With binary-encounter-Bethe (BEB) theory on Hartree-Fock orbitals with an ωB97M-V threshold, we obtain for gaseous InFI (name: fluoroiodoindium) (remark: not checked against measurements) a maximum total electron ionization cross section σ_max of 9.57 Å² and an electron energy E_max at peak ionization cross section of 70 eV. With binary-encounter-Bethe (BEB) theory on Hartree-Fock orbitals with an ωB97M-V threshold, we obtain for gaseous ZrHF (name: fluorohydridozirconium) (remark: not checked against measurements; Hartree-Fock's electronic state may differ from DFT's) a maximum total electron ionization cross section σ_max of 6.48 Å² and an electron energy E_max at peak ionization cross section of 68 eV. With binary-encounter-Bethe (BEB) theory on Hartree-Fock orbitals with an ωB97M-V threshold, we obtain for gaseous PhSH (name: benzenethiol) a maximum total electron ionization cross section σ_max of 16.2 Å². With binary-encounter-Bethe (BEB) theory on Hartree-Fock orbitals with an ωB97M-V threshold, we obtain for gaseous CH2Cl (name: chloromethyl radical) a maximum total electron ionization cross section σ_max of 5.88 Å². Calculations on gaseous Pt(MeCp)Me2 (name: dimethyl(methylcyclopentadienyl)platinum) with binary-encounter-Bethe (BEB) theory on Hartree-Fock orbitals with an ωB97M-V threshold (remark: not checked against measurements; Hartree-Fock's electronic state may differ from DFT's) yield a maximum total electron ionization cross section σ_max of 25.1 Å² and an electron energy E_max at peak ionization cross section of 75 eV. With binary-encounter-Bethe (BEB) theory on Hartree-Fock orbitals with an ωB97M-V threshold, we obtain for gaseous Ga(Me-amd) (name: (N,N'-dimethylacetamidinato)gallium) (remark: not checked against measurements) a maximum total electron ionization cross section σ_max of 17.2 Å² and an electron energy E_max at peak ionization cross section of 75 eV. With binary-encounter-Bethe (BEB) theory on Hartree-Fock orbitals with an ωB97M-V threshold, we obtain for gaseous InMe(dmae) (name: (2-dimethylaminoethoxo)(methyl)indium) (remark: not checked against measurements) a maximum total electron ionization cross section σ_max of 20.7 Å² and an electron energy E_max at peak ionization cross section of 79 eV. Calculations on gaseous Au(NH3) (name: amminegold) with binary-encounter-Bethe (BEB) theory on Hartree-Fock orbitals with an ωB97M-V threshold (remark: not checked against measurements; Hartree-Fock's electronic state may differ from DFT's) yield a maximum total electron ionization cross section σ_max of 9.96 Å² and an electron energy E_max at peak ionization cross section of 71 eV. Calculations on gaseous RuO2Cl2 (name: dichlorodioxoruthenium) with binary-encounter-Bethe (BEB) theory on Hartree-Fock orbitals with an ωB97M-V threshold (remark: not checked against measurements; its ionization threshold is unsure; Hartree-Fock's electronic state may differ from DFT's) yield a maximum total electron ionization cross section σ_max of 12.2 Å² and an electron energy E_max at peak ionization cross section of 84 eV. With binary-encounter-Bethe (BEB) theory on Hartree-Fock orbitals with an ωB97M-V threshold, we obtain for gaseous BHI (name: hydridoiodoboron) (remark: not checked against measurements) a maximum total electron ionization cross section σ_max of 7.75 Å² and an electron energy E_max at peak ionization cross section of 56 eV. With binary-encounter-Bethe (BEB) theory on Hartree-Fock orbitals with an ωB97M-V threshold, we obtain for gaseous SiS2 (name: silicon disulfide) a maximum total electron ionization cross section σ_max of 10.1 Å². With binary-encounter-Bethe (BEB) theory on Hartree-Fock orbitals with an ωB97M-V threshold, we obtain for gaseous Mo(CF3)F5 (name: pentafluoro(trifluoromethyl)molybdenum) (remark: not checked against measurements; Hartree-Fock's electronic state may differ from DFT's) a maximum total electron ionization cross section σ_max of 11.7 Å² and an electron energy E_max at peak ionization cross section of 129 eV. With binary-encounter-Bethe (BEB) theory on Hartree-Fock orbitals with an ωB97M-V threshold, we obtain for gaseous GaMe2(CH2tBu) (name: dimethyl(neopentyl)gallium) (remark: not checked against measurements) a maximum total electron ionization cross section σ_max of 22.3 Å² and an electron energy E_max at peak ionization cross section of 74 eV. With binary-encounter-Bethe (BEB) theory on Hartree-Fock orbitals with an ωB97M-V threshold, we obtain for gaseous TiCp(NH2)2 (name: diamido(cyclopentadienyl)titanium) (remark: not checked against measurements; Hartree-Fock's electronic state may differ from DFT's) a maximum total electron ionization cross section σ_max of 21.2 Å² and an electron energy E_max at peak ionization cross section of 71 eV. With binary-encounter-Bethe (BEB) theory on Hartree-Fock orbitals with an ωB97M-V threshold, we obtain for gaseous GeMe2 (name: dimethylgermanium) (remark: not checked against measurements; a structure keeps a stray imaginary mode) a maximum total electron ionization cross section σ_max of 10.0 Å² and an electron energy E_max at peak ionization cross section of 64 eV. With binary-encounter-Bethe (BEB) theory on Hartree-Fock orbitals with an ωB97M-V threshold, we obtain for gaseous GaH2 (name: gallium dihydride) (remark: not checked against measurements) a maximum total electron ionization cross section σ_max of 4.39 Å² and an electron energy E_max at peak ionization cross section of 60 eV.